DFT results

When Cr2Ta5 in R-3m is calculated with r2SCAN, the density of states within about 0.2 eV of the Fermi energy is 1.010 states/eV per atom.
We ran PBEsol on B5PAs3Sb in R3m (+1% biaxial strain in the (0001) plane) and found that its me* is 0.33 m0.
We ran r2SCAN+D3(BJ) on Cl2F6Os in R-3 and found that its spin polarization P close to the Fermi level is 99.94 % and its largest local magnetic moment (spin contribution) is 1.804 μB.
We ran r2SCAN on TaCu5 in P-62m and found that its a-axis lattice constant is 4.489 Å, its lattice constant c is 4.344 Å, its calculated density is 10.92 g/cm3 and its average nearest-neighbor distance is 2.577 Å.